First-principles data

compound; symmetry; system; theory; remark; mean electron mass [m_e]
C22H8S6; No. 2; -; r2SCAN+rVV10; doubtful; 8.24
monoclinic AlNbO4; C2/m; +0.8% uniaxial strain along [010]; DFT-PBEsol; doubtful; 1.27
SrZrIrAl; No. 216; -; rSCAN; -; 0.26
LiIn2S3I; Cm; -; rSCAN; -; 0.29
Ta2CoIrSi2; No. 115; -; DFT (r2SCAN); doubtful; 0.27
Ge2SSeTe2; No. 3; -; DFT-PBEsol; -; 0.27
fcc Xe; Fm-3m; -; MGGAC; -; 0.43
CsMnBr3; No. 194; -1% biaxial strain in the (0001) plane; DFT (r2SCAN); not the ground state; 1.44
Na3NbO8; No. 121; -; vdW-DF3-opt2; -; 2.04
KLuS2; No. 166; -; PBEsol+D3; -; 0.48
Ag2CdSiS3Te; No. 8; +2.4% biaxial strain in the (001) plane; DFT (r2SCAN); -; 0.18
anatase-type ZrO2; I41/amd; -; r2SCAN+SOC; -; 0.64
CdTiO3; No. 62; +0.8% uniaxial strain along [001]; DFT (r2SCAN); -; 0.88
MgCd2ZnSe4; No. 111; -; DFT (r2SCAN); -; 0.14
CdLa2MnO6; No. 146; R3 order with 57% unlike pairs; DFT-PBEsol; -; 2.88
NdOI; No. 129; -; HSE06+D3(BJ); doubtful; 7.56
Ge3SnSe2Te2; No. 99; -; DFT (r2SCAN); -; 0.21
InAl5P2As4; No. 156; -1% biaxial strain in the (0001) plane; PBEsol+SOC; -; 0.33
AuAlS2; No. 122; -; DFT (r2SCAN); -; 0.20
Mg5HgS4Se2; No. 156; -1.5% biaxial strain in the (11-20) plane; DFT-PBEsol; -; 0.20
YAgTeSe; No. 10; -; DFT-PBEsol; doubtful: the gap is so narrow that the bands may be inverted; 0.23
Sr3N2; No. 12; -3% uniaxial strain along [100]; DFT-PBEsol; -; 0.23
AgAu3Bi4O8; No. 166; -; TASK; -; 0.47
MgPb2Sn2Te5; No. 160; -; DFT (r2SCAN); -; 0.15
K6ZnCdH10; No. 121; +1% biaxial strain in the (001) plane; DFT-PBEsol; -; 0.60
ZnAl4As4S; No. 160; -3.6% biaxial strain in the (0001) plane; DFT (r2SCAN); -; 0.33
Ba3SSe2; No. 164; -; DFT (r2SCAN); -; 0.43
GaSiO3; No. 162; +2.25% shear strain between [1-100] and [0001]; BLYP; -; 0.35
Mg2GeO4; No. 227; at 10 GPa; HLE17; -; 0.38
Mg2ZnS2Se; I4mm; -; DFT (r2SCAN); -; 0.44
B1 AlN; -; -2% uniaxial strain along [110]; DFT (r2SCAN); doubtful; 0.37
Mg2SnGeO4; No. 8; -; DFT-PBEsol; -; 1.85